{"formula": "CGe2La2Mn2", "sg": "C2/m, monoclinic", "xc": "GGA-PBEsol", "θ_D from the mean sound velocity [K]": 328.5}
{"formula": "Ge5N8Zr", "sg": "I-4, tetragonal", "case": "neutral Ge-site vacancy (site 1 of 2), 28-atom cell, from the pure elements", "xc": "PET-OMat-S (machine-learned potential)", "formation energy E_f [eV]": 7.34}
{"formula": "Al6CuRu7", "sg": "P4/mmm, tetragonal", "xc": "vdW-DF-cx", "remark": "doubtful: it includes the strain energy of another functional's geometry", "formation energy per atom [eV atom⁻¹]": -0.44}
{"formula": "CoFeSi2Sr(100) surface", "sg": "I-4m2, tetragonal", "case": "5.9 Å film", "xc": "HSE06", "calculated bandgap energy [eV]": 0.00}
{"formula": "Mo2Se6Ta", "sg": "Cm, monoclinic", "xc": "rVV10", "mean density of states in a window of roughly ±0.2 eV centred on E_F [states/eV per atom]": 0.425}
{"formula": "Ag2S5Sr2Zr(010) surface", "sg": "C2/m, monoclinic", "case": "3.9 Å film", "xc": "r²SCAN", "EA [eV]": 2.94}
{"formula": "CdLiRbS2", "sg": "I-4m2, tetragonal", "case": "neutral Li-site vacancy, 25-atom cell, from the pure elements", "xc": "r²SCAN+D3(BJ)", "formation energy E_f [eV]": 3.34}
{"formula": "Cd3HgSn4Te8", "sg": "C2/m, monoclinic", "case": "substitutional In impurity at the Sn site (site 1 of 2), 1 in 8", "xc": "LDA", "remark": "doubtful: it includes the strain energy of another functional's geometry", "substitution energy E_sub [eV]": -0.30}
{"formula": "MoSe8TaW2", "sg": "P-6m2, hexagonal", "case": "neutral Se-site vacancy (site 1 of 4), 36-atom cell", "xc": "HSE06", "mean density of states in a window of roughly ±0.4 eV centred on E_F [states/eV per atom]": 0.179}
{"formula": "Cu2HgSnTe4", "sg": "I-42m", "case": "Mg substituting for Hg, 1 in 4", "xc": "r²SCAN+rVV10", "calculated energy separation between the highest filled and lowest empty states [eV]": 0.000}
{"formula": "PbS(11-20) surface", "sg": "P6_3/mmc, hexagonal", "case": "12.2 Å film", "xc": "LDA", "calculated direct band gap [eV]": 0.502, "measured": "bulk PbS (rocksalt, Fm-3m): smallest direct gap = 0.41 eV (300 K)"}
{"formula": "InRuZr6(10-10) surface", "sg": "R-3, rhombohedral", "case": "7.0 Å film", "xc": "optB88-vdW", "mean density of states in a window of roughly ±0.2 eV centred on E_F [states/eV per atom]": 1.306}
{"formula": "montroydite (HgO)", "sg": "Pnma", "case": "Au substituting for Hg, 1 in 16", "xc": "rVV10", "total spin moment per cell [Bohr magnetons]": 1, "maximum site-projected spin moment [Bohr magnetons]": 0.321}
{"formula": "AlFe2(110) surface", "sg": "I4_1/amd, tetragonal", "case": "3.8 Å film", "xc": "HSE06", "remark": "doubtful", "spin polarization around the Fermi energy [%]": 35.47}
{"formula": "HfPd4Pt3(010) surface", "sg": "Immm, orthorhombic", "case": "4.0 Å film", "xc": "HSE06", "remark": "doubtful", "mean density of states in a window of roughly ±0.2 eV centred on E_F [states/eV per atom]": 0.334}
{"formula": "Fe2Ge", "sg": "I4/mmm, tetragonal", "xc": "MACE-MPA-0 (machine-learned potential)", "formation energy per atom [eV atom⁻¹]": -0.04}
{"formula": "CaO8Zn7", "sg": "P3m1, trigonal", "case": "substitutional Li impurity at the Zn site (site 1 of 3), 14.3% Li", "xc": "GGA-PBEsol", "remark": "doubtful", "total spin moment per cell [Bohr magnetons]": 0.160, "maximum site-projected spin moment [Bohr magnetons]": 0.019}
{"formula": "Sc2Cu2Zn", "sg": "P4/mbm", "case": "(100) surface, 3.5 Å film", "xc": "mBEEF", "remark": "doubtful: it includes the strain energy of another functional's geometry", "surface formation energy [J/m^2]": 1.42}
{"formula": "Br6Li2MnTl(100) surface", "sg": "P-1, triclinic", "case": "20.8 Å film", "xc": "LDA", "magnetic moment [μB/atom]": 0.40}
{"formula": "BiSc5Te4", "sg": "Immm, orthorhombic", "case": "neutral interstitial N, 30-atom cell, from the pure elements", "xc": "HSE06", "remark": "doubtful: it includes the strain energy of another functional's geometry", "formation energy E_f [eV]": -2.23}
{"formula": "Zr6CoSn2", "sg": "P-62m", "case": "neutral Sn vacancy, 27-atom cell", "xc": "HISS", "remark": "doubtful: a missing or small moment may come from starting with too little spin, or none", "mean density of states in a window of roughly ±0.4 eV centred on E_F [states/eV per atom]": 0.674}
{"formula": "CSi2", "sg": "I4_1/amd, tetragonal", "case": "substitutional N impurity at the C site, 1 in 10", "xc": "r²SCAN", "substitution energy E_sub [eV]": 0.34}
{"formula": "Ni7Pd", "sg": "Fm-3m, cubic", "case": "neutral Ni antisite on the Pd site, 32-atom cell, Ni-rich", "xc": "LDA", "remark": "doubtful: it includes the strain energy of another functional's geometry", "formation energy E_f [eV]": 0.56}
{"formula": "Hf2ZrIr9", "sg": "P4/mmm", "xc": "LDA", "remark": "doubtful: it includes the strain energy of another functional's geometry", "formation energy per atom [eV atom⁻¹]": -0.75}